N vacancy close to the GaN(1-100)/Si3N4 interface, 0.5 Å into the GaN from interface 2, at a site bonded to 3 Ga + 1 Si by HISS (remark: one site in one model; the same calculation in HSE06 missed its lab check) -> defect transition level (+1/0) above E_V of GaN 2.95 eV, defect transition level (0/-1) above E_V of GaN 2.92 eV
Ga on Si's site near the interface of SiO2 on the polar faces of GaN, 1.3 Å into the amorphous SiO2 from interface 2, the N face, (000-1), of GaN against SiO2, at a site bonded to 1 N + 3 O by DFT-r2SCAN (remark: one site in one model; a metastable level in HSE06; involves a charge at which the stack's own anions bond to each other; the same calculation in HSE06 missed its lab check) -> defect transition level (+1/0) above E_V of GaN 0.79 eV
Mg at the Ga site near the GaN(0001) interface with Al2O3 on top, 0.6 Å into the GaN from interface 1, the Ga face, (0001), of GaN against Al2O3 by TASK (remark: one site in one model; one charge is only metastable; involves a charge at which the stack's own anions bond to each other; the same calculation in HSE06 missed its lab check) -> defect transition level (+1/0) above E_V of GaN -1.28 eV
near-interface O interstitial at Al2SiO5 on GaN(0001), 4.6 Å into the amorphous Al2SiO5 from interface 2, the N face, (000-1), of GaN against Al2SiO5, bonded to 2 Al + 1 O at charge 0, bonded to 2 Al at charge -2 by HISS (remark: one site in one model; a metastable level in HSE06; its depth differs with its charge; the same calculation in HSE06 missed its lab check) -> defect transition level (0/-1) above E_V of GaN 1.90 eV
V_N–H complex near the HfO2/GaN(0001) interface, 1.5 Å into the GaN from interface 1, the Ga face, (0001), of GaN against HfO2 by DFT-r2SCAN (remark: one site in one model; the passivant doesn't stay bonded at the defect; includes a wider rearrangement of the stack; its depth differs with its charge; the same calculation in HSE06 missed its lab check) -> defect transition level (+4/+2) above E_V of GaN 1.54 eV, defect transition level (+2/0) above E_V of GaN 2.36 eV
Al vacancy near the heterointerface of Al0.25Ga0.75N grown pseudomorphically on GaN(0001), 4.2 Å into the Al0.25Ga0.75N from interface 1, the Ga face, (0001), of GaN against Al0.25Ga0.75N, at a site bonded to 4 N by HISS (remark: one site in one model; the defect moves or rebonds away from this site; the same calculation in HSE06 missed its lab check) -> defect transition level (+4/+3) above E_V of GaN 0.53 eV, defect transition level (+3/+2) above E_V of GaN 1.54 eV, defect transition level (+2/0) above E_V of GaN 0.96 eV